First-principles data

crystal; symmetry; system; method; remark; result
TaNb5C3; R3, no. 146; Ti(Ta), 1 out of 4; vdW-DF2; -; near-Fermi-level density of states (DOS, window half-width ≈ 0.4 eV) 0.516 states/eV per atom
MgCuAs; P3m1, no. 156; -; PET-OMat-S (machine-learned potential); without LO-TO splitting; top zone-centre optical mode 324 cm-1